DFT results

rev-vdW-DF2 run on an adlayer of (CH3)3CN on Si-terminated hexagonal MoSi2(10-11), 1.78 nm² cell finished: surface work function at 0.6 adsorbates/nm² = 4.68 eV, Bader net charge per adsorbed species (mean) at 0.6/nm² = -1.38 e, surface work function at 1.1 adsorbates/nm² = 4.35 eV, Bader net charge per adsorbed species (mean) at 1.1/nm² = -1.39 e, surface work function at 1.7 adsorbates/nm² = 4.09 eV, Bader net charge per adsorbed species (mean) at 1.7/nm² = -1.41 e
rev-vdW-DF2 run on (CH3)2NNH2 adsorbed on Mo(110) finished: d_min(N–Mo), adsorbate N to surface Mo = 2.28 angstrom, C–N bond distance in the adsorbate = 1.48 angstrom, intramolecular N–N bond length of the adsorbed species = 1.48 angstrom
ωB97X-D3(BJ) run on prereaction complex for gas-phase formation of MoO(N(SiH3)2)F3 and HF from MoOF4 and SiH3NHSiH3, singlet; second reactant: a molecular model of an imide bridge; surface modeled: silicon nitride finished: distance between the H and F atoms that become bonded in the reaction = 2.58 angstrom, Mayer bond order for the hydrogen–fluorine bond established in the course of the reaction = 0.00
r2SCAN+rVV10 run on a-Al2O3 slab with 7.2 surface OH per nm², reaction benzaldehyde → benzaldehyde* (bound by its C and its O), surface cell area 1.11 nm² (remark: one patch of a glass that a learned potential made; the product is barely a minimum; the slab has a lower form) finished: d(C–O) of the new bond in the product = 1.53 angstrom, d(O–Al) of the new bond in the product = 1.78 angstrom
r2SCAN on r2SCAN+rVV10 geometries run on bare (111)-oriented copper surface, intact adsorbed NMe3, adsorbate coverage of 1.14 per nm² finished: surface work function in the presence of the adsorbate = 3.69 eV
r2SCAN+rVV10 run on model SiOCH: methylated a-SiO2, 2.8 Si-CH3 nm⁻², 1.4 OH nm⁻², reaction OH* + HCOOH → O2CH* + H2O, surface cell area 1.45 nm² (remark: one patch of a glass that a learned potential made; the slab may have a lower form) finished: d(Si–O) of the new bond in the product = 1.67 angstrom
B3LYP-D4/C-PCM with no outer waters run on aqueous [Si(C2H2O3)(OH)3]⁻, trigonal bipyramidal, singlet, ligand bound by 1 alcohol O and 1 carboxyl O; ligand, in any protonation state: glycolate finished: r(O–H) for the most positive H = 0.967 angstrom, zero-point energy = 234.9 kJ mol⁻¹, number of atoms directly bonded to the silicon atom = 5
HSE06 run on 4H-carborundum (P63mc, #186), Pt_{Si} defect, at a hexagonal (h) Si lattice site, total spin moment 2 μB in the 0 charge state and 3 μB in the -1 charge state (remark: the spin is unsure) finished: ΔQ (0/-1) = 0.73 amu^½ Å, ΔR_max between charge states 0 and -1 = 0.07 angstrom
r2SCAN+rVV10//rev-vdW-DF2 run on Ru(EtCp)2 adsorbed on Ru(10-11) (remark: the same calculation in rev-vdW-DF2 missed its lab check) finished: adsorption energy E_ads (negative = bound) = -2.07 eV, formation energy relative to Ru(s), CH4(g) and H2(g) = 13.78 eV
HSE06 on r2SCAN geometries run on amorphous In-Ga-Zn oxide (In:Ga:Zn = 3:1:2), O atom (bonded to 1 In, 1 Ga and 2 Zn at 1.95 to 2.24 Å), defect-free, quenched sample 2 (remark: such values missed their lab check; a learned potential made the glass) finished: electric quadrupole coupling constant C_Q of the O-17 nucleus = 1.42 MHz
r2SCAN+rVV10 run on β-phase Si3N4 (0001) surface functionalized with chlorine at 6.0 atoms/nm² and NH at 6.0 groups/nm², etch step (*N)2(*NH)SiCl + HF(g) → (*N)2(*NH)SiF + HCl(g) (HF replacing Cl), cell area 1.50 nm² finished: d(Si–F) of the new bond in the product = 1.60 angstrom
PBE0-D3(BJ) run on gas-phase reaction Si(iBu)F3 → SiHF3 + Me2C=CH2 finished: magnitude of the imaginary frequency at the transition state = 538 cm-1, internuclear distance of the partially broken C-H bond in the activated complex = 1.883 angstrom, internuclear distance of the partially broken Si-C bond in the activated complex = 2.036 angstrom, forming Si-H bond length in the transition state = 1.568 angstrom
B3LYP-D4/C-PCM run on the second transition state in the aqueous oxidation of the Ge-Ge bond of Ge(GeH3)F2-GeH3 (a cluster model of germanium) by peracetic acid, 3 further explicit waters, etchant at 1 mol/L, multistep oxidation; at this point: Ge-O forms, Ge-Ge breaks and O-O breaks finished: Ge(central)–Ge(leaving) bond length = 2.570 angstrom, imaginary frequency magnitude = 479 cm-1
LDA run on tetragonal HfO2:Ce (P42/nmc, Ce at 6.25% of cations), epitaxially strained to the (001) plane of the polar phase at -1% biaxial strain, in its own lowest-energy orientation, single Hf30Ce2O64 SQS (remark: not checked against measurements) finished: mean high-frequency relative permittivity = 5.40
r²SCAN run on wurtzite Zn0.67Mg0.33O with La on 12.5% of the cation sites and compensating vacancies on 6.25% of the cation sites, stress-free, one quasi-random Zn23Mg16La6O48 cell (remark: not checked against measurements) finished: k_t² = 9.7 %
r2SCAN+rVV10 run on initially clean GaN(10-10) with 4.1 adsorbed HF molecules per nm², removal of one surface atom as GaF3(g), 0.99 nm² supercell (remark: not checked against measurements; an upper bound) finished: ΔE_rem (minimum over sites found, any ligands supplied by the surface) = 7.03 eV
r2SCAN-D4//ωB97X-D3(BJ) run on gaseous Ru(CO)(NH3), name: ammine(carbonyl)ruthenium (remark: the singlet is spin-contaminated, so the true gap is probably about twice this) finished: ΔE_elec(singlet − triplet) = 0.36 eV
ωB97M-V//r2SCAN+rVV10 run on Si0.5Ge0.5(100), with OH on each dimer's Si and H on its Ge, on alternate sides of the row, reaction Ge-H* + SiMe3(NMe2) → Ge-SiMe3* + HNMe2 (SiMe3(NMe2) = (dimethylamino)trimethylsilane), surface cell area 1.22 nm² (remark: r2SCAN+rVV10 missed its lab check on barriers; one random arrangement of the alloy) finished: activation barrier relative to the adsorbed state = 1.20 eV, apparent barrier (transition state vs. separated reactants) = 0.37 eV
HSE06 on r2SCAN geometries run on amorphous In-Ga-Zn oxide (In:Ga:Zn = 1:1:2), Zn atom (bonded to 4 O; 3.07 Å from the defect) at interstitial H (charge -1; as H on metal; nearest metals Zn at 1.7 Å, Zn at 1.8 Å, Ga at 2.2 Å, Zn at 2.9 Å and Zn at 3.1 Å) (remark: such values missed their lab check; a learned potential made the glass; usually not the lowest form at this charge; includes a lasting rearrangement of the glass) finished: electric quadrupole interaction constant C_Q(⁶⁷Zn) = 24.3 MHz
r2SCAN+rVV10 run on cation–anion co-doped tetragonal HfO2 (P42/nmc) with Gd on 3.12% of cation sites and F on 1.56% of anion sites, zero stress, one Hf31GdO63F special quasirandom structure (SQS) (remark: this method missed its lab check) finished: relative energy (polar Pca2_1 phase = 0) = 77.9 meV per formula unit
HSE06 on r2SCAN geometries run on amorphous indium zinc oxide with an atomic In:Zn ratio of 1:5, Zn atom (neighbours O at 1.92, 1.96, 2.05 and 2.11 Å; H at 2.23 Å; nearest metal Zn at 2.97 Å; 2.23 Å from the defect) at interstitial H (charge 0; as H on metal; nearest metals Zn at 1.7 Å, Zn at 2.2 Å, Zn at 2.6 Å, In at 2.6 Å and Zn at 2.6 Å) (remark: a learned potential made the glass; this form is never the stable one in HSE06) finished: s-projected atomic spin population (PAW sphere) = -0.005 electrons, n_p↑ − n_p↓ within the atomic PAW sphere = -0.003 electrons, n_d↑ − n_d↓ in the atom's PAW sphere = 0.008 electrons
RPBE//rev-vdW-DF2 run on Al(C2H5)I* → Al(C2H5)* + I* on Al/Sc-terminated Al3Sc(111) (remark: this method puts whole depositions too far uphill) finished: ΔE of reaction with adsorbates at infinite separation = -0.13 eV
r²SCAN run on Au (Fm-3m), N migration by the interstitial mechanism, path: the lowest for long-range travel finished: barrier height for migration = 0.67 eV
r²SCAN run on an extra V atom in amorphous SiO2, charge +1, mean over cells' lowest sites (remark: a learned potential made the glass) finished: Bader charge on the V atom = 0.95 e, net magnetic moment (spin) = 4 Bohr magnetons
HSE06 run on monoclinic zirconium oxide (P21/c, #14), Ag_{Zr} defect, most stable configuration of each charge state (remark: the supercell may bias an open shell's anisotropy; not checked against measurements) finished: change in defect formation energy at -1.5% volumetric strain under hydrostatic deformation, charge state -2, Fermi level at the VBM = 124 meV, change in defect formation energy at +1.5% volumetric strain under hydrostatic deformation, charge state -2, Fermi level at the VBM = -116 meV, change in defect formation energy at -2% biaxial strain in the (001) plane for charge state -2, with the Fermi level at the VBM = 553 meV, change in defect formation energy at +2% biaxial strain in the (001) plane for charge state -2, with the Fermi level at the VBM = -434 meV, formation energy change ΔE_form at the VBM for defect charge -2 (uniaxial stress ∥ [100], -1% strain) = 80 meV, formation energy change ΔE_form at the VBM for defect charge -2 (uniaxial stress ∥ [100], +1% strain) = -89 meV
LDA run on Gd-doped layered hexagonal Al0.75Sc0.25N (12.5% of cation sites, layers held flat), zero stress, one Al30Sc12Gd6N48 special quasirandom structure (SQS) (remark: not checked against measurements) finished: a = 3.468 angstrom, unit-cell parameter c = 4.344 angstrom
ωB97M-V//PBE0-D3(BJ) run on gas-phase reaction Pt(PF3)3 → Pt(PF3)2 + PF3 (remark: not checked against measurements) finished: bond dissociation enthalpy, ΔH_298 = 130.9 kJ mol⁻¹, Δ_rG (298 K, 1 bar) = 82 kJ mol⁻¹, Δ_rG (500 K, 1 bar) = 47 kJ mol⁻¹, Δ_rG (700 K, 1 bar) = 12 kJ mol⁻¹
r²SCAN run on amorphous In-Ga-Zn-O (In:Ga:Zn = 2:1:2), H atom (neighbours Zn at 1.54 Å (which has 3 O), Zn at 1.94 Å (4 O); nearest O at 2.48 and 2.51 Å) at interstitial H (charge -1; as H on metal; nearest metals Zn at 1.5 Å, Zn at 1.9 Å, Zn at 2.3 Å, In at 2.7 Å and Zn at 3.3 Å) (remark: such values missed their lab check, which had only other elements; a learned potential made the glass; usually not the lowest form at this charge; includes a lasting rearrangement of the glass) finished: C_Q(²H) = 0.070 MHz, EFG asymmetry parameter η = 0.21
PBEsol run on AlN (wurtzite), Ca content 16.7% and Zr content 16.7% of cation sites, (0001) film, ε_xx = ε_yy = +1%, single SQS cell (Al32Ca8Zr8N48) (remark: the same calculation in r2SCAN+rVV10 missed its lab check) finished: k_t² = 16.7 %
HSE06 run on Pca2₁ Hf0.5Zr0.5O2 with 12.5% Yb on cation sites, compensated by vacancies on 3.12% of O sites, zero stress, one Hf14Zr14Yb4O62 special quasirandom structure (SQS) (remark: not checked against measurements) finished: mean high-frequency relative permittivity = 4.41
scalar-relativistic PBE0 run on isolated neutral Ga–Sn atom pair, ΔE = E_pair − ΣE_atom, lowest electronic state identified (remark: not checked against measurements) finished: interatomic potential at 0.7 Å = 729.2 eV, interatomic potential at 0.8 Å = 449.9 eV, interatomic potential at 0.9 Å = 279.4 eV, interatomic potential at 1 Å = 172.2 eV, interatomic potential at 1.1 Å = 107.1 eV, interatomic potential at 1.2 Å = 67.61 eV
PBE0-D3(BJ)//ωB97X-D3(BJ) run on Mn(CO)5⁺ + H + 2e⁻ channel in electron ionization of gaseous MnH(CO)5 (remark: not checked against measurements) finished: minimum energy thermochemically required for the reaction at 0 K = 10.25 eV